According to r²SCAN+rVV10, the etch step (*O)3Si(NH2) + HF(g) + H2O(g) → (*O)2SiF(NH2) + *OH + H2O(g) (HF breaking the Si-O back bond, with H2O as the proton's relay) on low-cristobalite SiO$_2$(101) with 4.9 NH$_2$ per square nanometre (1.63 nm² cell) (remark: the surface is metastable, as it has a lower form) has a new Si-F bond length in the product of 1.58 Å and a new O-H bond length in the product of 0.97 Å. According to r²SCAN+rVV10, the etch step F(g) → F (on its neighbour Si), with none of the surface's bonds parted, though Ge-Si is stretched to 3.0 Å (the first reaction of F• near the Si-Si back bond of (*GeF)(*Si)2SiF) on 2×1-reconstructed Si$_{0.5}$Ge$_{0.5}$(100) surface, one F per dimer atom (near the site: one Si atom starts bonded to Si at 2.35, Ge at 2.39, Ge at 2.40, Ge at 2.40 Å, 1.22 nm² cell) (remark: its electronic state is in doubt; one random arrangement of the alloy) has a new Si–F bond length in the product of 1.64 Å.